Calculated properties

- a-InGaZnO4 cooled at a rate of 270 × 10¹² K/s, O atom (bonded to 1 Ga and 2 Zn; 2.78 Å from the defect) at interstitial H (charge -1; as H on metal; nearest metals Ga at 1.6 Å, Ga at 2.0 Å, In at 2.6 Å, Zn at 3.5 Å and Zn at 3.5 Å): DFT-r2SCAN (remark: not checked against measurements; a learned potential made the glass; usually not the lowest form at this charge; without the cell's charged background, about 0.2 eV higher per unit of positive charge; with the core hole its sign may differ) initial-state O 1s binding-energy shift (relative to its element's mean in the defect-free film) -0.79 eV, initial-state O 1s binding-energy shift (relative to the same atom without the defect) -0.26 eV